| compound | symmetry | system | functional | remark | binding energy of a single interstitial H atom [eV] | lattice volume expansion due to a single hydrogen interstitial [Å³] | change in total magnetic moment of the cell on adding one H atom [μ_B] |
|---|---|---|---|---|---|---|---|
| Ga1 Hf1 Ir1 | P$\bar{6}$2m | H interstitial defect | r2SCAN | - | 0.02 | 6.4 | -0.43 |
| La1 Ni4 Th1 | P4/nmm | H interstitial defect | r2SCAN | - | 0.92 | 7.0 | 0.00 |
| Cu4 Ho1 Pd1 | F$\bar{4}$3m | H interstitial defect | r2SCAN | 4f moments left out | 0.06 | 3.2 | 0.00 |
| Ca1 Mg2 Pt1 | Cmcm | H interstitial defect | r2SCAN | - | 0.32 | 1.8 | 0.00 |
| Al7 Cu2 Y3 | R$\bar{3}$m | H interstitial defect | r2SCAN | - | -0.18 | 1.7 | 0.00 |
| Sc2Zr3Pt3 | Cmcm | interstitial H | r2SCAN | - | 0.97 | 0.0 | 0.00 |
| AuBe5-type UNi$_5$ | - | H interstitial defect | r2SCAN | - | 0.06 | 2.8 | -0.13 |
| Zr6Ir7Ga16 | Fm-3m | interstitial H | r2SCAN | - | 0.99 | -0.8 | 0.00 |
| A15 Mo3Si | Pm-3n | interstitial H | r2SCAN | - | -1.04 | 3.5 | 0.00 |
| Ge7 Pr1 Rh3 | R$\bar{3}$c | H interstitial defect | r2SCAN | 4f moments left out | -0.92 | 5.8 | 0.00 |
| B2 C1 Rh2 Th1 | I4/mmm | H interstitial defect | r2SCAN | - | -0.84 | 2.8 | 0.00 |
| NdPt3Si | P4mm | interstitial H | r2SCAN | 4f moments left out | -0.19 | 2.6 | 0.00 |
| ZrIr2Si2 | I4/mmm | interstitial H | PBEsol | - | -0.63 | 2.1 | 0.00 |
| Eu1 Mg2 | P6$_3$/mmc | H interstitial defect | r2SCAN | - | 0.39 | 1.3 | 0.26 |
| Ge1 Nb1 Sb1 | P4/nmm | H interstitial defect | r2SCAN | - | -1.22 | 4.4 | 0.00 |
| Ga3 Ir1 Sc1 | Pm$\bar{3}$m | H interstitial defect | r2SCAN | - | -0.53 | 3.2 | 0.00 |